Crystal & Space group & Case & Theory & Remark & Result \\
\hline
amorphous In-Ga-Zn oxide (In:Ga:Zn = 5:1:3) & - & O atom (of a hydroxyl; neighbours Ga at 1.92 Å (which has 4 O), Zn at 2.04 Å (4 O), In at 2.47 Å (6 O); H at 1.002 Å; 1.0 Å from the defect) at interstitial H (charge +1; as a hydroxyl; nearest metals Zn at 2.2 Å, Ga at 2.4 Å, In at 2.5 Å, In at 2.8 Å and In at 2.9 Å), 1 eV broadening, energy scale calibrated to ZnO's measured peak & LAK with a full core hole on r²SCAN geometries & not checked against measurements; a learned potential made the glass & O K-edge XANES peak cross-section (only peak) 1.67 Mb \\
amorphous In-Ga-Zn-O (In:Ga:Zn = 1:1:2) & - & In atom (bonded to 4 O and 1 H; to 5 O without the defect; 1.90 Å from the defect) at an O vacancy holding one H (charge +1; as H on metal; the missing O was bonded to 1 In and 3 Zn; nearest metals Zn at 1.8 Å, In at 2.1 Å, Zn at 2.3 Å, Zn at 2.5 Å and Zn at 3.6 Å) & LAK on r²SCAN geometries & such values missed their lab check, which had only other elements; a learned potential made the glass & quadrupole coupling constant C_Q of ¹¹⁵In 171 MHz \\
the aqueous cleavage of the Ti-N bond of Ti(OH)3-NHTi(OH)3 (a cluster model of the oxidised surface of a nitride of Ti) by Cl⁻ & - & 3 further explicit waters, etchant at 1 mol/L, a path on which the metal first binds the new group & ωB97M-V/SMD//B3LYP-D4 & this method missed its lab check; a lower path may exist; the metal has fewer neighbors than in many solids, so may react far more easily than its film; the metal may hold too few waters; ωB97M-V's barriers on metals are below measured ones; forms with a further bridge, which can be much lower, were left out & gas-phase electronic component of the free-energy barrier at 25 °C 153.7 kJ mol⁻¹; contribution of implicit solvation to the free energy of activation at 25 °C -1.9 kJ mol⁻¹; ΔZPVE term in ΔG‡ (25 °C) -31.4 kJ mol⁻¹; thermal enthalpy part of the Gibbs energy barrier at 25 °C 4.7 kJ mol⁻¹; entropy term (-TΔS) of the free energy barrier at 25 °C -9.1 kJ mol⁻¹ \\
In5 cluster on Mo(110) & - & most stable horizontal arrangement & r²SCAN+rVV10 & - & minimum In-In interatomic distance in the cluster 2.93 Å; nearest-neighbor distance to a surface Mo atom 2.78 Å; Σq_Bader over the cluster atoms -0.13 e; Hirshfeld net spin population N↑ − N↓ of the cluster 0.0 μ_B; metal–support adhesion energy of the whole cluster, with the free cluster held in its adsorbed shape (positive if bound) 11.04 eV \\
interstitial O in amorphous InGaZnO4 of low density (5.53 g/cm³) & - & at a site where it rests at charge 0 as a peroxide ion, with O bonded to In at 2.29 Å, In at 2.29 Å, and O bonded to In at 2.12 Å, In at 2.22 Å, In at 2.31 Å, Fermi level at the conduction band minimum, against ½O2 & r2SCAN & a learned potential made the glass; not checked against measurements, and a related check on crystals missed; one site in one model & formation energy of the defect in the 0 charge state 1.03 eV; formation energy of the defect in the -2 charge state -0.98 eV \\
hydrogenated amorphous silicon carbide (a-SiC:H, 42 at.% H, Si$_{40}$C$_{44}$H$_{60}$ cell) & - & reaction Si-Si + HCl → Si-Cl + H-Si of one molecule with one Si-Si bond, at one 2.4 Å bond picked for a low transition state, with the attacked Si bonded to 3 C and 1 Si, and the leaving Si to 3 C and 1 Si at angles of 96°, 101° and 118° to the bond, with the molecule beside it, before it reacts & r²SCAN+rVV10 & the glass is a bond-switching model & q$_{Bader}$(attacked Si) 2.11 e; net atomic charge of the leaving Si from Bader analysis 2.01 e; net Bader charge on the reacting molecule's Cl -0.38 e; transferred-H Bader charge 0.32 e \\
gaseous Nb(SH)3 & - & name: tris(sulfanyl)niobium & r²SCAN-D4//ωB97X-D3(BJ) & the singlet is spin-contaminated, so the true gap is probably about twice this; the neutral has a lower form & E(singlet) − E(triplet) 0.26 eV \\
dissociative electron attachment to gas-phase Rh(OH) giving Rh⁻ + OH & - & - & CCSD(T)//ωB97X-D3(BJ) & not checked against measurements; an atom's spin-orbit lowering may be too small & thermochemical threshold E$_{th}$(0 K) 1.88 eV \\
RuAl & Pm-3m & free-standing 2.95 nm thick (110) film, 14 atomic layers, with 7.9 H atoms/nm² adsorbed in an ordered layer on the top face, 300 K, current along [001] & r2SCAN & not checked against measurements; a slightly lower magnetic state may exist & ballistic-limit G/W 43.2 G₀/nm; ballistic Landauer conductance per cross-sectional area G/A 1.13 ×10¹⁵ S/m²; ballistic G/A as a fraction of the bulk value 0.895; conductivity relative to bulk at the same constant relaxation time 0.752 \\
free pair of neutral magnesium and bromine atoms & - & lowest-lying state found, measured from the free-atom dissociation limit & scalar-relativistic LDA & not checked against measurements & E$_{int}$ at R = 0.2 Å 8024.0 eV; E$_{int}$ at R = 0.25 Å 5035.1 eV; E$_{int}$ at R = 0.3 Å 3292.7 eV; E$_{int}$ at R = 0.35 Å 2233.4 eV; E$_{int}$ at R = 0.4 Å 1572.5 eV; E$_{int}$ at R = 0.45 Å 1147.2 eV \\
the gas-phase reaction TeCl(OtBu) → TeCl + OtBu & - & - & a collision-limit estimate on ωB97M(2)//PBE0-D3(BJ) & not checked against measurements; spin-orbit coupling is treated only roughly & upper bound on log10(k∞/s⁻¹) at 200 °C -7.6; upper bound on log10(k∞/s⁻¹) at 300 °C -3.1; upper bound on log10(k∞/s⁻¹) at 400 °C 0.1 \\
MgO & Fm-3m & B on Mg's site, in its lowest form at each charge & HSE06 & not checked against measurements & ΔE$_{form}$ at ε$_{vol}$ = -1.5% (hydrostatic), q = -1, E$_{F}$ at VBM 167 meV; ΔE$_{form}$ at ε$_{vol}$ = +1.5% (hydrostatic), q = -1, E$_{F}$ at VBM -170 meV; E$_{f}$(ε) − E$_{f}$(0) for charge state q = -1 with E$_{F}$ at the VBM, biaxial strain ε = -2% in the (001) plane, most favorable orientation 142 meV; E$_{f}$(ε) − E$_{f}$(0) for charge state q = -1 with E$_{F}$ at the VBM, biaxial strain ε = +2% in the (001) plane, most favorable orientation -547 meV; strain-induced shift in formation energy for the lowest-energy defect orientation, uniaxial stress along [110], -1% strain, q = -1, E$_{F}$ = E$_{VBM}$ 12 meV; strain-induced shift in formation energy for the lowest-energy defect orientation, uniaxial stress along [110], +1% strain, q = -1, E$_{F}$ = E$_{VBM}$ -171 meV \\
Ir(111) with 3.9 F per nm² on its terrace & - & etch step *IrF + *F → IrF2(g) (the Ir is an adatom, and takes F from the terrace), 1.02 nm² cell & r²SCAN+rVV10 & a structure isn't fully relaxed & interatomic Ir-F distance in the activated complex (bond made by the reaction) 2.14 Å; minimum possible magnitude of the TS imaginary frequency 39 cm^-1 \\
gas-phase reaction CH2CCHC(CH2)OH → CH2CCCCH2 + H2O & - & - & ωB97M-V//PBE0-D3(BJ) & not checked against measurements & heat of reaction, ΔH, at 298 K 146.8 kJ mol⁻¹ \\
one Ta atom on free-standing monolayer h-BN with a single B vacancy whose 3 rim atoms are replaced by O & - & - & r²SCAN+rVV10 & this method missed its lab check & E$_{b}$ at the lowest-energy site, relative to the free atom (positive = bound) 2.24 eV; saddle-point energy for permeation relative to the free atom -0.37 eV; energy relative to bulk Ta at its deepest site 6.07 eV; energy at the through-sheet saddle point with respect to bulk tantalum 7.93 eV; energy at the most stable site relative to an adatom on the pristine sheet -1.43 eV; energy at the top of the pass-through path measured from the adatom state on the pristine monolayer 0.43 eV \\
clean Cu(111) surface & - & tricarbonyl(trimethylenemethane)ruthenium adsorbed on a full inhibitor layer of pivalic acid (bound by tBuCOOH → C5H9O2* + ½ H2; 3.4 per nm²), less one molecule per cell,, cell footprint 1.48 nm² & transition-state theory on r²SCAN+rVV10 & not checked against measurements; the inhibitors move aside, over an unknown barrier; with estimated vibrations & activation energy of non-dissociative desorption at 250 °C (Arrhenius) 1.20 eV; log10(ν$_{des}$ / s⁻¹) for desorption of the intact molecule at 250 °C 17.6; log10 of the rate constant for non-dissociative desorption in s⁻¹ at 150 °C 3.3; log10 of the rate constant for non-dissociative desorption in s⁻¹ at 250 °C 6.1; log10 of the rate constant for non-dissociative desorption in s⁻¹ at 350 °C 7.9 \\
polar orthorhombic (Pca21) Hf0.75Zr0.25O2 with uncompensated vacancies on 6.25% of the O sites & - & stress-free, one quasi-random Hf24Zr8O60 cell, single domain, axis 1 the long one and 3 along the polarization as counted from fluorite & r²SCAN+rVV10 & not checked against measurements & piezoelectric coefficient d$_{33}$ -4.3 pm/V; piezoelectric coefficient d$_{31}$ -1.1 pm/V; piezoelectric coefficient d$_{32}$ -1.9 pm/V; piezoelectric coefficient d$_{15}$ -1.2 pm/V; piezoelectric coefficient d$_{24}$ 6.8 pm/V; substrate-clamped piezoelectric response d33,f along c -5.38 pm/V \\
single F-for-O substitution in an amorphous oxide with cation composition In:Ga:Zn = 1:4:1 & - & in place of an O atom that had three Ga nearest neighbors at 1.88, 1.89 and 2.00 Å & DD-PBE0 & a learned potential made the glass; not checked against measurements; one site in one model; may include the glass's own relaxation; the ion has left its site, so it's more like an interstitial near a neutral vacancy; includes a lasting rearrangement of the glass & (+/-) charge transition level below the CBM 0.04 eV \\
LaMg$_{2}$Pd & Cmcm & DFT-r2SCAN optimised structure, a$_{0}$ < c$_{0}$ < b$_{0}$ & HSE06 & - & Fermi velocity averaged over the Fermi surface 5.09 ×10⁵ m/s \\
3C-silicon carbide & F$\bar{4}$3m & Cd incorporated on the C sublattice, μ$_{i}$ = μ$_{i}$(pure element) for every species & rev-vdW-DF2 with HSE06 band edges & a lower state may be missing; not converged with the cell's size; not checked against measurements & defect formation energy E^f for a mid-gap Fermi level 8.18 eV; defect charge state q (E$_{F}$ at midgap) 2 e \\
Nb(110) with 3.3×10¹⁴ F/cm² on its terrace & - & etch step *NbOF + *F → NbOF2(g) (the Nb is an adatom, and takes F from the terrace), simulation cell with a 1.23 nm² cross-section parallel to the surface & rev-vdW-DF2//r²SCAN+rVV10 & not checked against measurements; a higher saddle may lie on the way; its electronic state is in doubt; the product is barely a minimum & transition-state energy relative to the adsorbed products 0.03 eV \\
hydroxylated monoclinic HfO$_{2}$(001) surface with a bridging OH density of 7.6 nm⁻² & - & reaction O-H* + TaCl5 → O-TaCl4* + HCl (first ligand exchange), cell cross-section 1.06 nm² parallel to the surface & r²SCAN+rVV10 & not checked against measurements; other bonds change too & E(separated products) − E(separated reactants) -1.83 eV; reaction energy to the adsorbed product state, referenced to the separated reactants, before desorption -2.37 eV; desorption energy E$_{des}$ (gaseous product) 0.55 eV \\
β-ZrF4(100) with one added ZrF4 unit & - & reaction Zr(NH3)* + NH3(g) → Zr(NH3)2* at the added Zr atom (originally bonded to 6 F), 1.54 nm² cell & rev-vdW-DF2//r²SCAN+rVV10 & not checked against measurements & ΔE$_{uptake}$ of the ligand -1.37 eV \\
Sc-doped wurtzite GaN with Sc on 41.7% of cation sites, filling adjacent (0001) planes one after another & - & Ga$_{28}$Sc$_{20}$N$_{48}$ cell at its equilibrium lattice parameters & r²SCAN+rVV10 & - & effective CN of Sc 4.0; average first-shell bond length of Sc 2.057 Å; effective CN of Ga 4.0; average first-shell bond length of Ga 1.979 Å; effective CN of N 3.9; average first-shell bond length of N 2.008 Å \\
C-type dysprosium oxide & - & Zr incorporated on the Dy sublattice, Wyckoff 8a site with 6 O neighbours, mean distance 2.28 Å, chemical potentials set to the elemental phases & HSE06 & a lower state may be missing; a hybrid suits this metal reservoir poorly; the guest's 4f shell is frozen; not checked against measurements & defect formation energy E^f for a mid-gap Fermi level -0.90 eV; defect charge state q (E$_{F}$ at midgap) 1 e; E$_{form}$ at the VBM (q = +1) -3.64 eV; E$_{form}$ at the VBM (q = 0) 1.44 eV; E$_{form}$ at the VBM (q = -1) 6.84 eV \\
amorphous In-Ga-O with In:Ga = 3:1 & - & Ga atom (bonded to 4 O; 3.79 Å from the defect) at an O vacancy holding one H (charge +1; as H on metal; the missing O was bonded to 3 In and 1 Ga; nearest metals In at 2.1 Å, In at 2.4 Å, In at 2.5 Å, Ga at 3.2 Å and Ga at 3.4 Å) & LAK on r²SCAN geometries & such values missed their lab check; a learned potential made the glass; includes a lasting rearrangement of the glass & quadrupole interaction constant C_Q of the ⁷¹Ga nucleus -9.6 MHz \\
clean Ru(0001) surface & - & surface Ru atom (bonded to H and 9 Ru, and to C of the adsorbate; level with the adsorbate-free surface's top heavy atom; one of 4 alike) beside the adsorbed product of the step ZnEt* → Zn* + Et* (earlier: ZnEt2 dissociates at its bond to Et), 0.99 nm⁻² coverage & RPBE ΔSCF on r²SCAN+rVV10 geometries & its lab check passed, but had no case like this; the product may have lower forms & binding energy of the Ru 3d5/2 photoemission line (zero at the Fermi level, calibrated using one measured line) 279.80 eV; binding energy offset of the ruthenium 3d5/2 photoemission peak from the substrate's own peak -0.20 eV \\
gaseous ReOCl3⁻ & - & doublet, anion of: trichlorooxorhenium & ωB97X-D3(BJ) & - & ZPE correction 0.167 eV; lowest vibrational frequency in the harmonic approximation 57 cm^-1; max. harmonic vib. freq. 1032 cm^-1 \\
the gas-phase dissociation GaMe2(acac)⁻ → GaMe2⁻ + acac & - & acac: acetylacetonato & ωB97M-V//ωB97X-D3(BJ) & not checked against measurements & ΔE$_{diss}$(0 K) 4.03 eV \\
the gas-phase dissociation HNCO → HNC + O & - & parent molecule: isocyanic acid & B2GP-PLYP-D3(BJ)//ωB97X-D3(BJ) & not checked against measurements & bond dissociation energy D_0 5.78 eV \\
gaseous CoCp(CO)(PEt3) & - & - & ωB97M-V//PBE0-D3(BJ) & - & ground-state spin multiplicity (2S+1) 1 \\
bare TiN(100) & - & reaction Mo(PhEt)2 → C16H19Mo* + H* (by C-H scission, on the surface's metal atoms; Mo(PhEt)2 = bis(ethylbenzene)molybdenum) at a full inhibitor layer of trimethoxy(propyl)silane (bound by Si(nPr)(OMe)3 → SiC5H13O2* + CH3O*; 1.7 per nm²), 1.78 nm² cell, gas at 10 Pa & transition-state theory on rev-vdW-DF2//r²SCAN+rVV10 & not checked against measurements; an unconfirmed saddle; assumes that the H is carried off; with estimated vibrations & log10 of net reaction events per site per second at 150 °C, disregarding competing reactions -21.2; log10 of net reaction events per site per second at 250 °C, disregarding competing reactions -17.5; log10 of net reaction events per site per second at 350 °C, disregarding competing reactions -14.9 \\